Formula, Space group, Case, Functional, Remark, Result
single Al atom on freestanding 1T-TiS2 monolayer with two S vacancies at nearest sites on opposite faces, -, -, RPBE on r2SCAN+rVV10 geometries, the same calculation in r2SCAN+rVV10 missed its lab check; the empty opening is metastable, "binding energy (at its deepest site, against the free atom, positive if bound) 2.62 eV; energy relative to the free atom (at the transition state for passing through) -1.17 eV; energy relative to an adatom on the pristine sheet (at its deepest site) 0.29 eV; energy relative to an adatom on the pristine sheet (at the transition state for passing through) 1.74 eV"
amorphous InGaZnO4 with 6.9 OH per nm², -, "Si atom (in SiH3; bonded to 3 H, and to O of the surface) of the adsorbed product of the step O-H* + SiH3(NiPr2) → O-SiH3* + HNiPr2, coverage 0.86 per nm²", r2SCAN ΔSCF on r2SCAN+rVV10 geometries, "not checked against measurements; one small patch, and a learned potential made the glass; the surface is metastable, as it has a lower form; the product may have lower forms", core-level Si 2p3/2 binding-energy shift (relative to Si bonded to 3 H and N in gaseous SiH3(NiPr2)) -0.38 eV; initial-state part of the Si 2p3/2 shift (relative to Si bonded to 3 H and N in gaseous SiH3(NiPr2)) 0.41 eV; final-state (screening) part of the Si 2p3/2 shift (relative to Si bonded to 3 H and N in gaseous SiH3(NiPr2)) -0.79 eV
non-polar orthorhombic (Pbcn) HfO2 with Sn on 3.12% of the cation sites and uncompensated vacancies on 1.56% of the O sites, -, "stress-free, one quasi-random Hf31SnO63 cell", DFT (r2SCAN), not checked against measurements, shortest edge of the pseudocubic cell 4.905 Å; middle edge of the pseudocubic cell 5.221 Å; longest edge of the pseudocubic cell 5.734 Å
cation-deficient wurtzite AlN with 2.08% of cation sites vacant to compensate O on 6.25% of anion sites, -, "(0001) epilayer, biaxial strain ε_∥ = +1%, cell contents Al47N45O3", DFT (PBEsol), not checked against measurements, static permittivity perpendicular to c (at fixed strain) 8.19; static permittivity along c (at fixed strain) 10.22
hexagonal BN, -, interstitial Ni atom, hybrid DFT (HSE06), a lower state may be missing; this method missed its lab check on levels, zero phonon line (hole capture at charge 0) 2.99 eV; relaxation energy (hole capture at charge 0) 0.90 eV; mean phonon energy (hole capture at charge 0) 90 meV; classical barrier to nonradiative capture (hole capture at charge 0) 1.21 eV; emission peak if radiative (hole capture at charge 0) 2.09 eV; emission width at 300 K (hole capture at charge 0) 0.69 eV
zinc-blende CdS, -, In-on-Cd substitution, hybrid DFT (HSE06), -, "distance from the In atom to its nearest neighbour, S (charge +1) 2.50 Å; displacement of the In atom from the lattice site (charge +1) 0.00 Å"
sulfur–bismuth neutral-atom pair in isolation, -, "lowest electronic state found, interaction energy divided by the bare nuclear Coulomb repulsion", scalar-relativistic r2SCAN, not checked against measurements, screening function (0.7 Å apart) 0.0242; screening function (0.8 Å apart) 0.0169; screening function (0.9 Å apart) 0.0120
AlB2-type BaGa2, -, r2SCAN-relaxed structure, hybrid DFT (HSE06), -, "product ρλ of resistivity and mean free path (constant mean free path, along a) 20.4 ×10⁻¹⁶ Ω m²; product ρλ of resistivity and mean free path (constant mean free path, along c) 78.2 ×10⁻¹⁶ Ω m²; product ρλ of resistivity and mean free path (constant mean free path, from the conductivity's mean over directions) 27.1 ×10⁻¹⁶ Ω m²"
LaPtIn, #189, r2SCAN-relaxed structure, r2SCAN+SOC, -, mean Fermi velocity 3.84 ×10⁵ m/s
Hf0.5Zr0.5O2 (polar orthorhombic Pca2₁) doped with Ca on 3.12% of the cation sublattice and charge-balanced by vacancies on 1.56% of O sites, -, "(111) epitaxial film, +2% biaxial strain, alloy modeled by one Zr16Hf15CaO63 SQS, polarization reversal of 32 formula units along the lowest path found without constraints", r2SCAN+rVV10, -, volume per cation site (at the transition state) 34.05 Å³; calculated band gap (at the transition state) 4.41 eV
"Cu(110) slab, initially bare, with Br surface coverage of 2.8 atoms per square nanometre", -, "reaction Br(g) → Br(surface), in-plane supercell area: 0.72 nm2", RPBE//r2SCAN+rVV10, r2SCAN+rVV10 missed its lab check, mean reaction energy (from zero up to this coverage) -2.75 eV
a-InGaZnO (In:Ga:Zn = 10:1:1), -, "O atom (neighbours In at 2.08 Å (which has 5 O), In at 2.11 Å (6 O), In at 2.16 Å (6 O)), quenched, defect-free, sample ID 2", DFT (r2SCAN), not checked against measurements; a learned potential made the glass, initial-state O 1s binding-energy shift (relative to its element's mean in the defect-free film) -0.67 eV
amorphous HfO2 capacitor with TiN(001) electrodes, -, O atom (bonded to 2 Hf at 1.98 to 2.04 Å and 1 Ti at 2.22 Å; 2.2 Å into the amorphous HfO2 from the electrode's outer plane) in a stack, LAK ΔSCF on r2SCAN geometries, "atoms' shifts narrowly missed their lab check; one small model of the interface; the stack has a lower, rebuilt form; the shift's zero is unsure by a few tenths of an eV", core-level O 1s binding-energy shift (relative to the mean line 3 to 5.5 Å from the metal in the amorphous HfO2) -0.34 eV
Sn substituting for Se in free-standing monolayer 2H-MoSe2, -, -, r2SCAN+rVV10, such values missed their lab check, transition level above valence band (+1/0) 0.04 eV; transition level below conduction band (+1/0) 1.54 eV; transition level relative to the vacuum level (+1/0) -5.54 eV; transition level above valence band (0/-1) 1.10 eV; transition level below conduction band (0/-1) 0.47 eV; transition level relative to the vacuum level (0/-1) -4.48 eV
fluorinated m-HfO2(-111) with 18.3 F/nm², -, "ligand transfer F* + SOCl2 → Cl* + SOFCl, which hands Cl to a top Hf atom (originally bonded to 5 F and 3 O), in-plane supercell area: 1.31 nm2", r2SCAN+rVV10, "other bonds change too; the starting site has a lower form; the surface is metastable, as it has a lower form", Cl-Hf distance at the transition state (a bond that the reaction forms) 2.45 Å; S-F distance at the transition state (a bond that the reaction forms) 2.18 Å; S-Cl distance at the transition state (a bond that the reaction breaks) 2.95 Å; lower bound on the transition state's imaginary frequency 76 cm-1
an isolated pair of neutral Mg and P atoms, -, "lowest electronic state found, relative to the separate atoms", scalar-relativistic CCSD(T), not checked against measurements, interaction energy (0.4 Å apart) 874.6 eV; interaction energy (0.45 Å apart) 674.5 eV; interaction energy (0.5 Å apart) 522.5 eV; interaction energy (0.6 Å apart) 295.3 eV; interaction energy (0.7 Å apart) 173.5 eV; interaction energy (0.8 Å apart) 107.7 eV
β-Si3N4(0001) with 6.0 NH2/nm² and 6.0 NH/nm², -, "band of the bend of NH bonded to Mo and N (the lower in wavenumber of 2 such; one mode per cell) at the reacting site after the step N-MoF5* + N2H4 → N-MoF4(NHNH2)* + HF (earlier: MoF6 binds at N-H and loses F as HF; one surface proton had also moved), slab model with a cell area of 1.5 nm²", rev-vdW-DF2, "not checked against measurements; the product may have lower forms; less sure, as it couples to atoms that were held", "infrared intensity (per cell, field normal to the surface) 0.9 km/mol"
N2 adsorbed on Si-terminated CoSi2(111) precovered with 16.1 Si per nm², -, 1.12 nm² cell, r2SCAN+rVV10//rev-vdW-DF2, the same calculation in rev-vdW-DF2 missed its lab check on clean surfaces, adsorption energy (negative if bound) -0.09 eV; change in adsorption energy from the clean surface (positive if weaker) 0.01 eV
O vacancy near the interface of HfO2/SiO2 on the Si(001) substrate, -, "2.6 Å inside the a-SiO2 layer, measured from interface 4 at the lower Si (001) face, site with 2 Si neighbours", hybrid DFT (HSE06), one site in one model; one charge is only metastable; not converged with the cell's size; this method missed its lab check, transition level above valence band of Si (+2/+1) -0.55 eV; transition level below conduction band of Si (+2/+1) 1.67 eV; transition level above valence band of amorphous HfO2 (+2/+1) 2.67 eV; transition level below conduction band of amorphous HfO2 (+2/+1) 2.88 eV; transition level above valence band of amorphous SiO2 (+2/+1) 3.27 eV; transition level below conduction band of amorphous SiO2 (+2/+1) 4.21 eV
free-standing (-101) slab of monoclinic (P21/c) Hf0.5Zr0.5O2 with 8 cation layers, -, "Hf and Zr ordered on alternate planes, bare slab biaxially strained by -1.5%", r2SCAN+rVV10, not checked against measurements; the k-mesh can miss a band edge, ionisation energy (mean of both faces) 6.65 eV; electron affinity (mean of both faces) 2.50 eV; calculated band gap (counting any surface states) 4.15 eV
TaB2, P6/mmm, Al migration by the interstitial mechanism, DFT (r2SCAN), -, magnetic moment of Al (in the lowest state) 0.0 μB; relaxation volume (in the lowest state) 22.2 Å³; shortest Al-B distance (in the lowest state) 1.98 Å
the gas-phase dissociative ionization e⁻ + ZnCl(OH) → ZnCl⁺ + OH + 2 e⁻, -, -, B2GP-PLYP-D3(BJ)//ωB97X-D3(BJ), not checked against measurements, thermochemical threshold energy at 0 K 13.03 eV
single Al atom on unsupported pristine trigonal-prismatic (1H) monolayer WSe2 at 2% equibiaxial tensile strain, -, at the top of the penetration barrier, r2SCAN+rVV10, the saddle is unconfirmed, deformation energy of the sheet 3.69 eV
tetragonal SnO, -, interstitial As atom, DD-RSH-CAM, an unsure finite-size correction; a lower state may be missing; the host's gap may be too wide; this method missed its lab check, transition level above valence band (0/-1) 0.15 eV; transition level below conduction band (0/-1) 0.35 eV